Simulation summary

Q: What does r2SCAN+rVV10 give for a film of AlSb (110) (F-43m) on Si (110) (Fd-3m)?
A: The ideal work of separation (W_sep) is 1.68 J/m², the minimum distance across the interface d_min is 2.40 Å and the dipole-induced potential shift at the interface is -0.66 eV.

Task: estimate the r2SCAN+rVV10 result for a film of Tl2BeF4 (001) (Pnma) on CaSnO3 (001) (Pnma).
Answer: ideal work of separation (W_sep) 0.82 J/m², minimum distance across the interface d_min 2.21 Å and dipole-induced potential shift at the interface -0.82 eV

Q: What does r2SCAN+rVV10 give for rock salt-structured LiF (001) with a Rh (111) overlayer (remark: this method failed a lab check: a work of adhesion's change between two substrates)?
A: The separation work is 0.45 J/m², the W_adh (upper limit 2 × metal surface energy) is 0.45 J/m² and the contact angle is 146 °.

Q: What does r2SCAN+rVV10 give for a film of Ti2AlN (0001) (P63/mmc) on Ba3V2O8 (0001) (R-3m) (remark: this method failed a lab check: work of separation)?
A: The ideal work of separation (W_sep) is 1.30 J/m².

Task: estimate the r2SCAN+rVV10 result for a film of GaAs (110) (F-43m) on Si3Ge (112) (P-4m2) [diamond structure (110)].
Answer: ideal work of adhesion 2.46 J/m², closest atomic contact across the interface 2.37 Å and dipole-induced energy shift at the interface -0.23 eV

Task: estimate the r2SCAN+rVV10 result for a film of SrTiO3 (110) (Pm-3m) on La2Si2O7 (011) (P21/c).
Answer: ideal work of separation (W_sep) 0.89 J/m², minimum distance across the interface d_min 2.39 Å and dipole-induced potential shift at the interface 0.18 eV

Q: What does r2SCAN+rVV10 give for a film of ZnTe (110) (F-43m) on AlInAs2 (100) (P-4m2) [zincblende (110)], fit 3?
A: The ideal work of adhesion is 0.54 J/m², the closest atomic contact across the interface is 2.41 Å and the dipole-induced energy shift at the interface is -0.17 eV.

Task: estimate the r2SCAN+rVV10 result for Pm-3m CuAu3(110) on Fd-3m La2Zr2O7(110) (remark: this method failed a lab check: work of separation).
Answer: ideal work of separation (W_sep) 0.94 J/m²

Task: estimate the r2SCAN+rVV10 result for P63/mmc Os(10-10) on Pm-3m MgPd(100).
Answer: ideal work of separation (W_sep) 3.87 J/m², minimum distance across the interface d_min 2.41 Å and CPD 0.60 eV

Task: estimate the r2SCAN+rVV10 result for a film of GeSe (100) (Pnma) on PbTi3O7 (101) (P21/m).
Answer: ideal work of separation (W_sep) 0.40 J/m², minimum distance across the interface d_min 1.98 Å and dipole-induced potential shift at the interface 0.36 eV

Q: What does r2SCAN+rVV10 give for a film of MgO (100) (Fm-3m) on Ca2Ge (100) (Pnma)?
A: The ideal work of separation (W_sep) is 0.51 J/m², the minimum distance across the interface d_min is 2.37 Å and the dipole-induced potential shift at the interface is -0.55 eV.

Task: estimate the r2SCAN+rVV10 result for F-43m InAs(100) on Amm2 BaTiO3(100).
Answer: ideal work of separation (W_sep) 0.74 J/m², minimum distance across the interface d_min 2.24 Å and dipole-induced potential shift at the interface 0.54 eV

Q: What does r2SCAN+rVV10 give for a film of ZnSe (110) (F-43m) on Ag2GeO3 (001) (P212121)?
A: The ideal work of separation (W_sep) is 1.16 J/m², the minimum distance across the interface d_min is 1.90 Å and the dipole-induced potential shift at the interface is -0.36 eV.

Task: estimate the r2SCAN+rVV10 result for a film of Sb2S3 (100) (Pnma) on PdSe2 (001) (Pbca).
Answer: ideal work of separation (W_sep) 0.28 J/m², minimum distance across the interface d_min 3.26 Å and dipole-induced potential shift at the interface -0.02 eV

Q: What does r2SCAN+rVV10 give for a film of Mo2C (101) (Pbcn) on ThNi2 (0001) (P6/mmm)?
A: The ideal work of separation (W_sep) is 4.41 J/m², the minimum distance across the interface d_min is 1.89 Å and the CPD is -0.46 eV.

Q: What does r2SCAN+rVV10 give for C49-structured ZrSi2 (111) with an Al (111) overlayer?
A: The separation work is 1.93 J/m², the W_adh (upper limit 2 × metal surface energy) is 1.93 J/m², the contact angle is 29 ° and the film–substrate separation is 1.83 Å.

Q: What does r2SCAN+rVV10 give for P63/m Si3N4(10-10) on F-43m BeS(110)?
A: The ideal work of separation (W_sep) is 1.13 J/m², the minimum distance across the interface d_min is 1.59 Å and the dipole-induced potential shift at the interface is -0.51 eV.

Task: estimate the r2SCAN+rVV10 result for P6/mmm CoSn(10-10) on I4/mmm Ba2ZnN2(001) (remark: this method failed a lab check: work of separation).
Answer: ideal work of separation (W_sep) 1.45 J/m²

Q: What does r2SCAN+rVV10 give for anti-CdI2-structured Ta2C (01−11) with a Cd (0001) overlayer?
A: The separation work is 1.92 J/m², the W_adh (upper limit 2 × metal surface energy) is 0.92 J/m², the contact angle is 0 ° and the film–substrate separation is 2.46 Å.

Task: estimate the r2SCAN+rVV10 result for Mo-terminated A15-structured Mo3Si (001) with a Co (0001) overlayer (remark: this method failed its lab check).
Answer: separation work 3.87 J/m², W_adh (upper limit 2 × metal surface energy) 3.87 J/m² and contact angle 59 °

Q: What does r2SCAN+rVV10 give for P21/c La2SiO5(100) on Aea2 Si2CN4(100)?
A: The ideal work of separation (W_sep) is 1.11 J/m², the minimum distance across the interface d_min is 1.66 Å and the dipole-induced potential shift at the interface is -1.49 eV.

Q: What does r2SCAN+rVV10 give for a film of W2C (010) (Pbcn) on SrN2O6 (111) (Pa-3) (remark: this method failed a lab check: work of separation)?
A: The ideal work of separation (W_sep) is 2.86 J/m².

Q: What does r2SCAN+rVV10 give for a film of Ir3Si (001) (I4/mcm) on SrN2O6 (100) (Pa-3) (remark: this method failed a lab check: work of separation)?
A: The ideal work of separation (W_sep) is 1.09 J/m².

Task: estimate the r2SCAN+rVV10 result for N-terminated ε-Fe2N-structured Ta2N (0001) with a Li (110) overlayer.
Answer: separation work 2.58 J/m², W_adh (upper limit 2 × metal surface energy) 1.10 J/m², contact angle 0 ° and film–substrate separation 1.17 Å

Q: What does r2SCAN+rVV10 give for a film of Ta2N (0001) (P-31m) on La2SiO5 (010) (P21/c) (remark: this method failed a lab check: work of separation)?
A: The ideal work of separation (W_sep) is 1.55 J/m².

Q: What does r2SCAN+rVV10 give for a film of CdTe (100) (F-43m) on ZnSb2O6 (100) (P42/mnm)?
A: The ideal work of separation (W_sep) is 0.94 J/m², the minimum distance across the interface d_min is 1.95 Å and the dipole-induced potential shift at the interface is -0.71 eV.

Task: estimate the r2SCAN+rVV10 result for a film of SrSn2As2 (0001) (R-3m) on CaCl2 (010) (Pnnm) (remark: this method failed a lab check: work of separation).
Answer: ideal work of separation (W_sep) 0.15 J/m²

Q: What does r2SCAN+rVV10 give for a film of ErMg (100) (Pm-3m) on La2Si2O7 (011) (P21/c) (remark: this method failed a lab check: work of separation)?
A: The ideal work of separation (W_sep) is 1.25 J/m².

Q: What does r2SCAN+rVV10 give for a film of NiTe2 (0001) (P-3m1) on Ta (110) (Im-3m)?
A: The ideal work of separation (W_sep) is 2.51 J/m², the minimum distance across the interface d_min is 2.74 Å and the CPD is -0.31 eV.

Task: estimate the r2SCAN+rVV10 result for a film of AgGaSe2 (101) (I-42d) on BaZnO2 (01-12) (P3121).
Answer: ideal work of separation (W_sep) 1.31 J/m², minimum distance across the interface d_min 1.82 Å and dipole-induced potential shift at the interface 1.57 eV

Task: estimate the r2SCAN+rVV10 result for a film of BN (110) (F-43m) on Ag3PO4 (110) (P-43n).
Answer: ideal work of separation (W_sep) 1.11 J/m², minimum distance across the interface d_min 1.48 Å and dipole-induced potential shift at the interface 0.34 eV

Q: What does r2SCAN+rVV10 give for a film of WSi2 (001) (I4/mmm) on ZrS2 (0001) (P-3m1) (remark: this method failed a lab check: work of separation)?
A: The ideal work of separation (W_sep) is 0.92 J/m².